First-principles data

When ferroelectric Pca21-phase Hf₀.₅Zr₀.₅O₂ with uncompensated V_O (1.56% of O sites) ((001) film with εxx = εyy = 0% in the film plane, one quasirandom Hf₁₆Zr₁₆O₆₃ supercell, monodomain, index 1 for the long axis, index 3 for the polarization direction relative to fluorite) is calculated with LDA (remark: not checked against measurements), the e33 piezoelectric coefficient is -1.80 C m⁻², the e31 piezoelectric coefficient is -1.17 C m⁻², the e32 piezoelectric coefficient is -1.51 C m⁻², the e15 piezoelectric coefficient is -0.15 C m⁻² and the e24 piezoelectric coefficient is 0.74 C m⁻².
When silicon dangling bond with two Si neighbors and one O neighbor, near the interface between Si(001) and HfO₂ (0.4 Å into the Si from interface 1, the upper (001) face of Si against HfO2, total charge 0, reaction: Si• + HF → Si-F + H) is calculated with RPBE (remark: one path at one site in one model; the released atom ends up bonded, not free; an end point may not be fully relaxed; more than one step, with one saddle converged; not checked against measurements), the energy at the top of the minimum-energy path relative to the unreacted neutral dangling bond and isolated HF is 0.73 eV.
We ran LAK + Boltzmann transport with a constant mean free path on TiNiSi-type LaPtSn (r2SCAN cell and atomic positions, with c > a > b) (remark: not checked against measurements) and found that its [ρ(B) − ρ(0)]/ρ(0) (orbital, B ⊥ J, mean of three axes, Bλ = 100 T nm) is 2.5 %, its [ρ(B) − ρ(0)]/ρ(0) (orbital, B ⊥ J, mean of three axes, Bλ = 1000 T nm) is 50 %, its three-axis-averaged longitudinal orbital magnetoresistance at Bλ = 100 T·nm is 1.2 % and its three-axis-averaged longitudinal orbital magnetoresistance at Bλ = 1000 T·nm is 22 %.
We ran rev-vdW-DF2//r2SCAN+rVV10 on MoF6 adsorbed on a full inhibitor layer of bis(dimethylamino)dimethylsilane (bound by SiMe2(NMe2)2 + H* → SiC4H12N* + C2H7N; 2.1 per nm²), less one molecule per cell, on amorphous SiO2 with 4.1 OH per nm² (1.45 nm² cell) (remark: not checked against measurements; its electronic state is in doubt; one patch of a glass that a learned potential made; the reference layer relaxed to a lower form; the slab has a lower form) and found that its molecular ΔE_ads (negative for binding) is -0.42 eV.